Computed values

Formula; Symmetry; Functional; Result
VPd4Pt3; Immm; r²SCAN + spin-orbit coupling; orbital moments (spins along [−0.35 1 0], V) 0.039 μB
CrPd5Ag2; I4/mmm; r²SCAN + spin-orbit coupling; "orbital moments (spins along c, Cr) 0.008 μB; orbital moments (spins along [1 −1 0], Cr) 0.015 μB"
Y3Fe6CoNi2; R-3m; r²SCAN + spin-orbit coupling; "orbital moments (spins along c, Fe) 0.051 μB; orbital moments (spins along a, Fe) 0.053 μB"
MnPdTe2; R3m; r²SCAN + spin-orbit coupling; "orbital moments (spins along c, Mn) 0.026 μB; orbital moments (spins along a, Mn) 0.041 μB; orbital moments (spins along a, Pd) 0.012 μB"
Cu2AlCrO4; P-3m1; r²SCAN + spin-orbit coupling; "orbital moments (spins along [243], Cr) -0.021 μB; orbital moments (spins along [0.50 1 −0.07], Cr) -0.021 μB"
Sc3FeAl3Sn2; P-62m; r²SCAN + spin-orbit coupling; "orbital moments (spins along c, Fe) 0.049 μB; orbital moments (spins along b, Fe) 0.038 μB"
Mn3Fe; P4/mmm; r²SCAN + spin-orbit coupling; "orbital moments (spins along c, Fe) 0.034 μB; orbital moments (spins along a, Fe) 0.046 μB"
Li3MnCr2Se6; C2/m; r²SCAN + spin-orbit coupling; "orbital moments (spins along [0.29 0 1], Mn) 0.022 μB; orbital moments (spins along [0.29 0 1], Cr) 0.003 μB; orbital moments (spins along [1 0 0.04], Mn) 0.019 μB; orbital moments (spins along [1 0 0.04], Cr) -0.001 μB"